amorphous SiO2 slab bearing 4.1 OH per square nanometer of surface, band of the Si-C stretch of CH2 bonded to C and Si (mixed with the skeletal bend at Si bonded to C, two Cl and O; symmetric Si-O stretch of O bonded to two Si; one mode per cell) at the reacting site after the step O-H* + Si(nPr)Cl3 → O-Si(nPr)Cl2* + HCl, cell area 1.5 nm²
functional: DFT (PBEsol)
remark: not checked against measurements; one small patch, and a learned potential made the glass; the product may have lower forms; rough, from few k-points
in-plane IR intensity per cell (x + y): 8.6 km/mol